DFT results

InB$_{2}$NAs$_{2}$ [P3m1, trigonal] was studied in DFT-PBEsol, where its density of states within about 0.4 eV of the Fermi level equals 0.184 states/eV per atom.